Simulation summary

formula & theory & remark & 200 °C forward rate constant, log10(k/s⁻¹) & 300 °C forward rate constant, log10(k/s⁻¹) & 400 °C forward rate constant, log10(k/s⁻¹) & 300 °C reverse rate constant per site at unit coverages, log10(k/s⁻¹) \\
\hline
the reaction CoH(PF3)2* → Co(PF3)2* + H* on Al/Co-terminated CoAl(110) & harmonic transition-state theory on RPBE//rev-vdW-DF2 & the saddle has no imaginary mode on a rigid slab & 9.6 & 10.1 & 10.4 & 8.2 \\